Computed values

| crystal | space group | case | functional | remark | result |
|---|---|---|---|---|---|
| zinc-blende GaAs | F-43m | Ga on As's site, in its lowest form at each charge | HSE06 hybrid DFT | the spin is unsure | defect relaxation volume for q = 0 9.0 Å³; slope of the defect formation energy versus biaxial strain in the (001) plane (tensile positive) for charge state 0 -47 meV/%; strain derivative of the defect formation energy for uniaxial stress along [110] (tensile strain positive), charge state 0, minimum over defect orientations -50 meV/%; dE_f/dε for uniaxial stress ∥ [110] (ε > 0 in tension, q = 0, max. over orientations) 4 meV/% |
| TaC | Fm-3m, no. 225 | diffusion of interstitial I, in its stable configuration I displaces C and occupies its site, at the highest-energy transition state for 3D diffusion, I coordinated by 4 C and 4 Ta | r2SCAN meta-GGA | rough, from a coarse k-mesh | Ω_rel 36.3 Å³ |